DFT results

At the r²SCAN level, Sr₆Ag₁₆N (Im3̄m, cubic) shows a mean atoms-in-molecules (AIM) basin volume for Sr of 19.6 Å3, a mean atoms-in-molecules (AIM) basin volume for Ag of 22.9 Å3 and a mean atoms-in-molecules (AIM) basin volume for N of 22.6 Å3.
According to r²SCAN, orthorhombic lanthanum rhodate has a mean atoms-in-molecules (AIM) basin volume for La of 17.1 Å3, a mean atoms-in-molecules (AIM) basin volume for Rh of 11.7 Å3 and a mean atoms-in-molecules (AIM) basin volume for O of 11.3 Å3.
At the r²SCAN+rVV10 level, C₁₂H₁₀Cl₂HgN₂ (P1̄, triclinic) shows a mean atoms-in-molecules (AIM) basin volume for N of 13.0 Å3, a mean atoms-in-molecules (AIM) basin volume for H of 6.1 Å3, a mean atoms-in-molecules (AIM) basin volume for Hg of 21.8 Å3, a mean atoms-in-molecules (AIM) basin volume for C of 10.3 Å3 and a mean atoms-in-molecules (AIM) basin volume for Cl of 32.3 Å3.
At the r²SCAN+rVV10 level, VSbTe₄ (C2/m, monoclinic) shows a mean atoms-in-molecules (AIM) basin volume for V of 11.8 Å3, a mean atoms-in-molecules (AIM) basin volume for Sb of 22.9 Å3 and a mean atoms-in-molecules (AIM) basin volume for Te of 36.3 Å3.
According to r²SCAN, ZrAgB (R3m, rhombohedral) has a mean atoms-in-molecules (AIM) basin volume for Zr of 14.5 Å3, a mean atoms-in-molecules (AIM) basin volume for Ag of 21.4 Å3 and a mean atoms-in-molecules (AIM) basin volume for B of 9.6 Å3.
At the r²SCAN level, Fe₂PtCu (Cmmm, orthorhombic) shows a mean atoms-in-molecules (AIM) basin volume for Fe of 10.9 Å3, a mean atoms-in-molecules (AIM) basin volume for Pt of 18.0 Å3 and a mean atoms-in-molecules (AIM) basin volume for Cu of 12.2 Å3.
According to r²SCAN, Sr₃ScAl₂O₈ (C2/c, monoclinic) has a mean atoms-in-molecules (AIM) basin volume for Sr of 16.8 Å3, a mean atoms-in-molecules (AIM) basin volume for Sc of 8.2 Å3, a mean atoms-in-molecules (AIM) basin volume for Al of 3.5 Å3 and a mean atoms-in-molecules (AIM) basin volume for O of 15.9 Å3.
According to r²SCAN, IrCu5 (C2/m) has a mean atoms-in-molecules (AIM) basin volume for Ir of 16.6 Å3 and a mean atoms-in-molecules (AIM) basin volume for Cu of 11.1 Å3.
At the r²SCAN level, Ba₂Ga₂Ge₂As (C2/m, monoclinic) shows a mean atoms-in-molecules (AIM) basin volume for Ba of 29.0 Å3, a mean atoms-in-molecules (AIM) basin volume for Ga of 19.9 Å3, a mean atoms-in-molecules (AIM) basin volume for Ge of 27.1 Å3 and a mean atoms-in-molecules (AIM) basin volume for As of 38.2 Å3.
At the r²SCAN level, La₂GaSi (P2₁/m, monoclinic) shows a mean atoms-in-molecules (AIM) basin volume for La of 26.2 Å3, a mean atoms-in-molecules (AIM) basin volume for Ga of 26.9 Å3 and a mean atoms-in-molecules (AIM) basin volume for Si of 28.9 Å3.
At the r²SCAN+rVV10 level, LaZnSb (P3m1, trigonal) shows a mean atoms-in-molecules (AIM) basin volume for La of 24.1 Å3, a mean atoms-in-molecules (AIM) basin volume for Zn of 20.1 Å3 and a mean atoms-in-molecules (AIM) basin volume for Sb of 34.3 Å3.
According to r²SCAN+rVV10, C₉H₄Cl₆O₄ (P2₁, monoclinic) has a mean atoms-in-molecules (AIM) basin volume for C of 6.4 Å3, a mean atoms-in-molecules (AIM) basin volume for H of 3.3 Å3, a mean atoms-in-molecules (AIM) basin volume for O of 16.6 Å3 and a mean atoms-in-molecules (AIM) basin volume for Cl of 29.4 Å3.
At the r²SCAN level, Y2Ir5GeB2 (P4/mbm) shows a mean atoms-in-molecules (AIM) basin volume for Y of 12.2 Å3, a mean atoms-in-molecules (AIM) basin volume for Ir of 18.2 Å3, a mean atoms-in-molecules (AIM) basin volume for Ge of 13.7 Å3 and a mean atoms-in-molecules (AIM) basin volume for B of 7.3 Å3.
According to r²SCAN+rVV10, Y₆PdBi₂ (P6̄2m, hexagonal) has a mean atoms-in-molecules (AIM) basin volume for Y of 20.8 Å3, a mean atoms-in-molecules (AIM) basin volume for Pd of 40.5 Å3 and a mean atoms-in-molecules (AIM) basin volume for Bi of 44.5 Å3.
According to r²SCAN, Ca₂Ga₇Ge (P4̄m2, tetragonal) has a mean atoms-in-molecules (AIM) basin volume for Ca of 15.1 Å3, a mean atoms-in-molecules (AIM) basin volume for Ga of 21.2 Å3 and a mean atoms-in-molecules (AIM) basin volume for Ge of 23.4 Å3.
At the r²SCAN level, ZrRhB₄ (Pbam, orthorhombic) shows a mean atoms-in-molecules (AIM) basin volume for Zr of 11.8 Å3, a mean atoms-in-molecules (AIM) basin volume for Rh of 13.4 Å3 and a mean atoms-in-molecules (AIM) basin volume for B of 8.0 Å3.
At the r²SCAN level, YAu₂Zn (Pnma, orthorhombic) shows a mean atoms-in-molecules (AIM) basin volume for Y of 15.4 Å3, a mean atoms-in-molecules (AIM) basin volume for Au of 24.5 Å3 and a mean atoms-in-molecules (AIM) basin volume for Zn of 14.6 Å3.
According to r²SCAN, EuAuAs (P6₃/mmc, hexagonal) has a mean atoms-in-molecules (AIM) basin volume for Eu of 19.9 Å3, a mean atoms-in-molecules (AIM) basin volume for Au of 25.9 Å3 and a mean atoms-in-molecules (AIM) basin volume for As of 25.1 Å3.
According to r²SCAN+rVV10, Ag₂MnP₂S₆ (C2/c, monoclinic) has a mean atoms-in-molecules (AIM) basin volume for Ag of 21.1 Å3, a mean atoms-in-molecules (AIM) basin volume for Mn of 11.9 Å3, a mean atoms-in-molecules (AIM) basin volume for P of 11.3 Å3 and a mean atoms-in-molecules (AIM) basin volume for S of 25.0 Å3.
At the r²SCAN+rVV10 level, Rb₂HgHCl₅ (Cmc2₁, orthorhombic) shows a mean atoms-in-molecules (AIM) basin volume for Rb of 26.9 Å3, a mean atoms-in-molecules (AIM) basin volume for Hg of 21.8 Å3, a mean atoms-in-molecules (AIM) basin volume for H of 2.8 Å3 and a mean atoms-in-molecules (AIM) basin volume for Cl of 33.2 Å3.
At the r²SCAN level, SrMg₂Ir₂ (I4/mmm, tetragonal) shows a mean atoms-in-molecules (AIM) basin volume for Sr of 18.7 Å3, a mean atoms-in-molecules (AIM) basin volume for Mg of 6.5 Å3 and a mean atoms-in-molecules (AIM) basin volume for Ir of 37.0 Å3.
At the r²SCAN level, Fe₂CoRuSb₈ (P2/m, monoclinic) shows a mean atoms-in-molecules (AIM) basin volume for Fe of 13.1 Å3, a mean atoms-in-molecules (AIM) basin volume for Co of 13.5 Å3, a mean atoms-in-molecules (AIM) basin volume for Ru of 18.3 Å3 and a mean atoms-in-molecules (AIM) basin volume for Sb of 23.8 Å3.
At the r²SCAN level, PdCuSn₂ (P2₁/m, monoclinic) shows a mean atoms-in-molecules (AIM) basin volume for Pd of 19.1 Å3, a mean atoms-in-molecules (AIM) basin volume for Cu of 14.3 Å3 and a mean atoms-in-molecules (AIM) basin volume for Sn of 20.6 Å3.
According to r²SCAN, ScPd₈Bi₂ (Immm, orthorhombic) has a mean atoms-in-molecules (AIM) basin volume for Sc of 9.8 Å3, a mean atoms-in-molecules (AIM) basin volume for Pd of 17.8 Å3 and a mean atoms-in-molecules (AIM) basin volume for Bi of 21.0 Å3.
According to r²SCAN, Rb₂SrPuO₆ (Fm3̄m, cubic) has a mean atoms-in-molecules (AIM) basin volume for Rb of 24.5 Å3, a mean atoms-in-molecules (AIM) basin volume for Sr of 16.8 Å3, a mean atoms-in-molecules (AIM) basin volume for Pu of 12.3 Å3 and a mean atoms-in-molecules (AIM) basin volume for O of 16.0 Å3.
At the r²SCAN level, Ag₂CdSiSe₂S₂ (Fmm2, orthorhombic) shows a mean atoms-in-molecules (AIM) basin volume for Ag of 22.8 Å3, a mean atoms-in-molecules (AIM) basin volume for Cd of 21.4 Å3, a mean atoms-in-molecules (AIM) basin volume for Si of 7.3 Å3, a mean atoms-in-molecules (AIM) basin volume for Se of 31.2 Å3 and a mean atoms-in-molecules (AIM) basin volume for S of 27.3 Å3.
According to r²SCAN, Cs₂AuIF₈ (Immm, orthorhombic) has a mean atoms-in-molecules (AIM) basin volume for Cs of 34.3 Å3, a mean atoms-in-molecules (AIM) basin volume for Au of 16.6 Å3, a mean atoms-in-molecules (AIM) basin volume for I of 25.9 Å3 and a mean atoms-in-molecules (AIM) basin volume for F of 15.5 Å3.
According to r²SCAN, Mo3MnB4 (Pm) has a mean atoms-in-molecules (AIM) basin volume for Mo of 12.6 Å3, a mean atoms-in-molecules (AIM) basin volume for Mn of 9.5 Å3 and a mean atoms-in-molecules (AIM) basin volume for B of 8.2 Å3.
At the r²SCAN level, PtAsP (P21/c) shows a mean atoms-in-molecules (AIM) basin volume for Pt of 18.6 Å3, a mean atoms-in-molecules (AIM) basin volume for As of 17.5 Å3 and a mean atoms-in-molecules (AIM) basin volume for P of 15.9 Å3.
At the r²SCAN+rVV10 level, double perovskite Cs₂NaErCl₆ shows a mean atoms-in-molecules (AIM) basin volume for Cs of 38.1 Å3, a mean atoms-in-molecules (AIM) basin volume for Na of 8.6 Å3, a mean atoms-in-molecules (AIM) basin volume for Er of 13.8 Å3 and a mean atoms-in-molecules (AIM) basin volume for Cl of 33.0 Å3.
According to r²SCAN, Cs₂RbInF₆ (Fm3̄m, cubic) has a mean atoms-in-molecules (AIM) basin volume for Cs of 37.3 Å3, a mean atoms-in-molecules (AIM) basin volume for Rb of 23.6 Å3, a mean atoms-in-molecules (AIM) basin volume for In of 10.9 Å3 and a mean atoms-in-molecules (AIM) basin volume for F of 17.1 Å3.
At the r²SCAN level, lithium orthogermanate (Li₄GeO₄) (Cmcm, orthorhombic) shows a mean atoms-in-molecules (AIM) basin volume for Li of 3.0 Å3, a mean atoms-in-molecules (AIM) basin volume for Ge of 7.9 Å3 and a mean atoms-in-molecules (AIM) basin volume for O of 16.4 Å3.